Simulation summary

When Gd<sub>2</sub>CoGa<sub>4</sub>Al<sub>4</sub> (P4/mmm) is calculated with MACE-MPA-0 (machine-learned potential), the elastic stiffness c44 is 60.40 GPa.
We ran MACE-MPA-0 (machine-learned potential) on Cs<sub>2</sub>NiO<sub>2</sub> (I4/mmm) (same cell size and shape as Rb<sub>2</sub>NiO<sub>2</sub>) and found that its elastic stiffness c44 is 17.05 GPa and its VRH Poisson's ratio is 0.325.
We ran SevenNet-l3i5 (machine-learned potential) on Hf4TiN5 (R-3m) and found that its elastic stiffness c44 is 143.1 GPa, its VRH Poisson's ratio is 0.303, its polycrystalline longitudinal sound velocity is 5.846 km/s, its S-wave velocity of the polycrystalline material is 3.110 km/s and its elastic-constant Debye temperature T<sub>D</sub> is 460.8 K.
When ordered Sn<sub>0.125</sub>Si<sub>0.875</sub> (I-42m) is calculated with PET-MAD-S 1.6 (machine-learned potential), the elastic stiffness c44 is 59.70 GPa, the VRH Poisson's ratio is 0.247, the empirical Vickers hardness estimate is 7.278 GPa, the polycrystalline longitudinal sound velocity is 6.906 km/s, the S-wave velocity of the polycrystalline material is 4.002 km/s and the elastic-constant Debye temperature T<sub>D</sub> is 473.7 K.
When InGa<sub>2</sub>Sb<sub>3</sub> (P3m1) is calculated with PBEsol (remark: doubtful), the elastic stiffness c44 is 22.95 GPa, the VRH Poisson's ratio is 0.292, the empirical Vickers hardness estimate is 3.470 GPa, the polycrystalline longitudinal sound velocity is 3.738 km/s, the S-wave velocity of the polycrystalline material is 2.025 km/s and the elastic-constant Debye temperature T<sub>D</sub> is 215.1 K.
We ran SevenNet-0 (machine-learned potential) on InAlTe<sub>3</sub> (P6<sub>3</sub>/mmc) and found that its elastic stiffness c44 is 8.61 GPa and its VRH Poisson's ratio is 0.448.
We ran PET-OMat-S (machine-learned potential) on PbSi5C6 (P3m1) and found that its elastic stiffness c44 is 107.2 GPa.
When TiHfSi (P6<sub>3</sub>/mmc) is calculated with PBEsol, the elastic stiffness c44 is 87.92 GPa, the VRH Poisson's ratio is 0.259, the polycrystalline longitudinal sound velocity is 5.499 km/s, the S-wave velocity of the polycrystalline material is 3.138 km/s and the elastic-constant Debye temperature T<sub>D</sub> is 410.4 K.
In the lab, unstrained InAs (F-43m) shows a Poisson's ratio of 0.3, a longitudinal speed of sound of 4.28 km/s and a transverse speed of sound of 2.35 km/s. In the lab, unstrained InAs (zincblende, F-43m) shows a Debye temperature of 251 K (0 K, from elastic constants). When InAs (P6<sub>3</sub>mc) (same cell size and shape as InSb) is calculated with vdW-DF-C09 (remark: doubtful), the elastic stiffness c44 is 16.92 GPa, the VRH Poisson's ratio is 0.090, the polycrystalline longitudinal sound velocity is 3.082 km/s, the S-wave velocity of the polycrystalline material is 2.068 km/s and the elastic-constant Debye temperature T<sub>D</sub> is 205.0 K.
We ran BLYP on ordered Cd<sub>0.5</sub>Zn<sub>0.5</sub>O (P3m1) and found that its elastic stiffness c44 is 24.62 GPa, its VRH Poisson's ratio is 0.361, its polycrystalline longitudinal sound velocity is 4.820 km/s, its S-wave velocity of the polycrystalline material is 2.247 km/s and its elastic-constant Debye temperature T<sub>D</sub> is 305.2 K.
When Mg<sub>3</sub>Si<sub>2</sub>GeAs<sub>6</sub> (P31m) is calculated with MACE-MPA-0 (machine-learned potential), the elastic stiffness c44 is 13.03 GPa, the VRH Poisson's ratio is 0.363, the polycrystalline longitudinal sound velocity is 4.150 km/s, the S-wave velocity of the polycrystalline material is 1.927 km/s and the elastic-constant Debye temperature T<sub>D</sub> is 218.9 K.
We ran PET-OMAD-S (machine-learned potential) on InAl<sub>2</sub>P<sub>3</sub> (I-4m2) (same cell size and shape as InAl<sub>2</sub>As<sub>3</sub>) and found that its elastic stiffness c44 is 43.11 GPa, its VRH Poisson's ratio is 0.198, its polycrystalline longitudinal sound velocity is 5.641 km/s, its S-wave velocity of the polycrystalline material is 3.464 km/s and its elastic-constant Debye temperature T<sub>D</sub> is 391.6 K.